- CrInBaF6 (P3m1, #156): r2SCAN+U number of 5p electrons per barium atom in filled states 5.9, barium 5p band centre (filled states only, valence band top at zero) -11.78 eV, number of 5s electrons per indium atom in filled states 1.9, indium 5s band centre (filled states only, valence band top at zero) -1.31 eV, number of 5p electrons per indium atom in filled states 0.5, indium 5p band centre (filled states only, valence band top at zero) -4.73 eV
- TlNp2Cl7 (C2/m): r2SCAN+U number of 3p electrons per chlorine atom in filled states 5.4, chlorine 3p band centre (filled states only, valence band top at zero) -3.13 eV
- Co4MnNb (F-43m, #216): r²SCAN number of 4d electrons per niobium atom in filled states 4.5, Nb 4d-band center vs. EF (occupied states) -2.92 eV, number of 3d electrons per manganese atom in filled states 5.6, Mn 3d-band center vs. EF (occupied states) -2.74 eV, number of 3d electrons per cobalt atom in filled states 7.8, Co 3d-band center vs. EF (occupied states) -2.81 eV
- AgCa2AtO6 (R3, #146): r²SCAN number of 4d electrons per silver atom in filled states 9.7, Ag 4d-band center vs. EF (occupied states) -2.11 eV, number of 6p electrons per astatine atom in filled states 1.6, At 6p-band center vs. EF (occupied states) -6.20 eV, number of 2p electrons per oxygen atom in filled states 5.0, O 2p-band center vs. EF (occupied states) -2.72 eV
- ordered K1.5Na0.5BeF4 (P-3m1, #164): r²SCAN number of 3p electrons per potassium atom in filled states 6.0, potassium 3p band centre (filled states only, valence band top at zero) -9.49 eV, number of 2p electrons per fluorine atom in filled states 5.7, fluorine 2p band centre (filled states only, valence band top at zero) -1.34 eV
- RhMgGe4 (I4/mcm, #140): r²SCAN number of 4d electrons per rhodium atom in filled states 8.4, Rh 4d-band center vs. EF (occupied states) -3.68 eV, number of 4s electrons per germanium atom in filled states 1.6, Ge 4s-band center vs. EF (occupied states) -8.51 eV, number of 4p electrons per germanium atom in filled states 2.7, Ge 4p-band center vs. EF (occupied states) -3.98 eV
- mullite-type Mn2LaO5: r2SCAN+U number of 2p electrons per oxygen atom in filled states 4.9, oxygen 2p band centre (filled states only, valence band top at zero) -2.66 eV
- URb2CsF6 (R3, #146): r2SCAN+U number of 5p electrons per cesium atom in filled states 5.9, cesium 5p band centre (filled states only, valence band top at zero) -10.25 eV, number of 4p electrons per rubidium atom in filled states 6.0, rubidium 4p band centre (filled states only, valence band top at zero) -12.70 eV, number of 6d electrons per uranium atom in filled states 0.9, uranium 6d band centre (filled states only, valence band top at zero) -6.87 eV
- PtY8 (P-62m, #189): r²SCAN number of 4d electrons per yttrium atom in filled states 2.1, Y 4d-band center vs. EF (occupied states) -0.98 eV, number of 5d electrons per platinum atom in filled states 9.0, Pt 5d-band center vs. EF (occupied states) -3.62 eV
- Pd12La4As (Im-3m, #229): r²SCAN number of 4s electrons per arsenic atom in filled states 1.5, As 4s-band center vs. EF (occupied states) -12.40 eV, number of 4p electrons per arsenic atom in filled states 3.6, As 4p-band center vs. EF (occupied states) -4.44 eV
- MnS2 (C2/m, #12): r2SCAN+rVV10 number of 3d electrons per manganese atom in filled states 5.3, manganese 3d band centre (filled states only, valence band top at zero) -3.69 eV, number of 3p electrons per sulfur atom in filled states 4.5, sulfur 3p band centre (filled states only, valence band top at zero) -3.32 eV
- H (P63/mmc): r2SCAN+rVV10 number of 1s electrons per hydrogen atom in filled states 1.0, hydrogen 1s band centre (filled states only, valence band top at zero) -0.43 eV
- La2BaO4 (C2/c, #15): r²SCAN number of 5p electrons per barium atom in filled states 5.9, barium 5p band centre (filled states only, valence band top at zero) -11.01 eV, number of 5d electrons per lanthanum atom in filled states 1.3, lanthanum 5d band centre (filled states only, valence band top at zero) -1.64 eV, number of 4f electrons per lanthanum atom in filled states 0.2, lanthanum 4f band centre (filled states only, valence band top at zero) -0.85 eV
- Cu2NiSc (I4/mmm, #139): r²SCAN number of 3d electrons per scandium atom in filled states 2.1, Sc 3d-band center vs. EF (occupied states) -2.66 eV, number of 3d electrons per nickel atom in filled states 8.9, Ni 3d-band center vs. EF (occupied states) -1.96 eV, number of 3d electrons per copper atom in filled states 9.7, Cu 3d-band center vs. EF (occupied states) -3.37 eV
- Zn2CuLa2 (C2/m, #12): r²SCAN number of 3d electrons per zinc atom in filled states 9.9, Zn 3d-band center vs. EF (occupied states) -7.33 eV
- Sc2BaSi3O10 (P21/m, #11): r²SCAN number of 5p electrons per barium atom in filled states 5.9, barium 5p band centre (filled states only, valence band top at zero) -10.12 eV, number of 3d electrons per scandium atom in filled states 1.1, scandium 3d band centre (filled states only, valence band top at zero) -2.71 eV, number of 3p electrons per silicon atom in filled states 0.9, silicon 3p band centre (filled states only, valence band top at zero) -4.09 eV
- Nb2Ta3B6 (Cmmm, #65): r²SCAN number of 5d electrons per tantalum atom in filled states 3.9, Ta 5d-band center vs. EF (occupied states) -3.86 eV, number of 4d electrons per niobium atom in filled states 4.2, Nb 4d-band center vs. EF (occupied states) -3.54 eV, number of 2p electrons per boron atom in filled states 2.5, B 2p-band center vs. EF (occupied states) -5.34 eV
- CuMg6Si (Amm2, #38): r²SCAN number of 3d electrons per copper atom in filled states 9.9, Cu 3d-band center vs. EF (occupied states) -3.15 eV, number of 3p electrons per silicon atom in filled states 4.3, Si 3p-band center vs. EF (occupied states) -2.81 eV
- BaSrGe (Pnma): r²SCAN number of 5p electrons per barium atom in filled states 6.0, barium 5p band centre (filled states only, valence band top at zero) -14.15 eV, number of 4s electrons per germanium atom in filled states 1.7, germanium 4s band centre (filled states only, valence band top at zero) -7.19 eV, number of 4p electrons per germanium atom in filled states 4.4, germanium 4p band centre (filled states only, valence band top at zero) -0.95 eV
- Sn4AgCa5 (P4/mmm, #123): r²SCAN number of 4d electrons per silver atom in filled states 9.9, Ag 4d-band center vs. EF (occupied states) -5.11 eV, number of 5s electrons per tin atom in filled states 1.7, Sn 5s-band center vs. EF (occupied states) -7.14 eV, number of 5p electrons per tin atom in filled states 3.5, Sn 5p-band center vs. EF (occupied states) -2.00 eV
- InScY2 (P21/m, #11): r²SCAN number of 4d electrons per yttrium atom in filled states 2.0, Y 4d-band center vs. EF (occupied states) -1.27 eV, number of 3d electrons per scandium atom in filled states 1.7, Sc 3d-band center vs. EF (occupied states) -0.90 eV, number of 5s electrons per indium atom in filled states 1.2, In 5s-band center vs. EF (occupied states) -5.76 eV
- AlRhFeTi (F-43m, #216): r²SCAN number of 3d electrons per titanium atom in filled states 2.8, titanium 3d band centre (filled states only, valence band top at zero) -2.56 eV, number of 3d electrons per iron atom in filled states 7.0, iron 3d band centre (filled states only, valence band top at zero) -1.50 eV, number of 4d electrons per rhodium atom in filled states 8.3, rhodium 4d band centre (filled states only, valence band top at zero) -3.64 eV
- RhCo3Ti4 (R-3m, #166): r²SCAN number of 3d electrons per titanium atom in filled states 2.9, Ti 3d-band center vs. EF (occupied states) -2.40 eV, number of 3d electrons per cobalt atom in filled states 7.8, Co 3d-band center vs. EF (occupied states) -2.66 eV, number of 4d electrons per rhodium atom in filled states 8.3, Rh 4d-band center vs. EF (occupied states) -3.79 eV
- TiAg2Cs2S4 (P42/mcm, #132): r2SCAN+rVV10 number of 3p electrons per sulfur atom in filled states 4.9, sulfur 3p band centre (filled states only, valence band top at zero) -2.59 eV
- ordered W0.5Mo0.5Te0.5S1.5 (P3m1, #156): r2SCAN+rVV10 number of 5d electrons per tungsten atom in filled states 4.9, W 5d-band center vs. EF (occupied states) -4.63 eV, number of 4d electrons per molybdenum atom in filled states 5.3, Mo 4d-band center vs. EF (occupied states) -3.52 eV, number of 5s electrons per tellurium atom in filled states 1.8, Te 5s-band center vs. EF (occupied states) -11.74 eV
- Ho5Ir3 (P63/mcm): r²SCAN number of 5d electrons per holmium atom in filled states 2.0, Ho 5d-band center vs. EF (occupied states) -2.60 eV, number of 5d electrons per iridium atom in filled states 8.1, Ir 5d-band center vs. EF (occupied states) -2.71 eV
- Fe6TiGe (P4/mmm, #123): r²SCAN number of 4p electrons per germanium atom in filled states 3.4, Ge 4p-band center vs. EF (occupied states) -4.49 eV
- PtLa3Si2 (Pnma, #62): r²SCAN number of 3p electrons per silicon atom in filled states 3.0, Si 3p-band center vs. EF (occupied states) -1.90 eV
- KSc3Cr2O8(OH)6 (R-3m): r²SCAN number of 2p electrons per oxygen atom in filled states 4.8, oxygen 2p band centre (filled states only, valence band top at zero) -2.04 eV, number of 1s electrons per hydrogen atom in filled states 0.3, hydrogen 1s band centre (filled states only, valence band top at zero) -4.88 eV
- Sr5Ge2Te2 (Cmce): r2SCAN+rVV10 number of 4s electrons per germanium atom in filled states 1.7, germanium 4s band centre (filled states only, valence band top at zero) -7.38 eV, number of 4p electrons per germanium atom in filled states 4.1, germanium 4p band centre (filled states only, valence band top at zero) -1.07 eV, number of 5s electrons per tellurium atom in filled states 1.8, tellurium 5s band centre (filled states only, valence band top at zero) -11.33 eV
- Pb2AlTi5 (I4/mcm, #140): r²SCAN number of 3d electrons per titanium atom in filled states 2.9, Ti 3d-band center vs. EF (occupied states) -1.30 eV, number of 3p electrons per aluminum atom in filled states 2.6, Al 3p-band center vs. EF (occupied states) -2.62 eV, number of 6s electrons per lead atom in filled states 1.5, Pb 6s-band center vs. EF (occupied states) -9.53 eV
- ZrDySb (I4/mmm, #139): r2SCAN+rVV10 number of 5d electrons per dysprosium atom in filled states 2.3, Dy 5d-band center vs. EF (occupied states) -1.90 eV, number of 4d electrons per zirconium atom in filled states 3.2, Zr 4d-band center vs. EF (occupied states) -1.49 eV, number of 5s electrons per antimony atom in filled states 1.4, Sb 5s-band center vs. EF (occupied states) -9.96 eV